Calculated properties

Compound, System, Theory, Mean Bader charge of Mg [e], Mean Bader charge of Zr [e], Mean Bader charge of O [e]
polar orthorhombic ZrO₂ (space group 29) with cation-site Mg at 3.12% and compensating O vacancies on 1.56% of the O sublattice, "(001) film at -1% biaxial strain, one quasi-random Zr31MgO63 cell", r2SCAN+rVV10, 1.77, 2.69, -1.35